formula & symmetry & system & theory & remark & result \\
\hline
indium manganese zinc fluoride (In2MnZnF6) & Fm-3m, cubic & -1% strain applied along the [110] axis & r²SCAN & - & maximum spin magnetic moment on a single atom 4.426 μ_B; μ_orb of the most magnetic element 0.002 μ_B; energy difference ΔE with respect to the unstrained lattice 0.275 meV per atom; uniaxial stress (tension positive) -0.639 GPa \\
ErTl3 & Pm-3m & - & r2SCAN+SOC & - & maximum spin magnetic moment on a single atom 2.449 μ_B; highest atom-resolved orbital moment mL in absolute value 1.979 μ_B \\
cesium chromium bromide (Cs2CrBr6) & Fm-3m, cubic & +1% strain applied along the [110] axis & HSE & - & maximum spin magnetic moment on a single atom 3.056 μ_B \\
Cu3As2O8 & P-1, triclinic & -2.25% strain applied along the [100] axis & r²SCAN & not the ground state & maximum spin magnetic moment on a single atom 0.723 μ_B; energy difference ΔE with respect to the unstrained lattice 1.648 meV per atom; uniaxial stress (tension positive) -1.904 GPa \\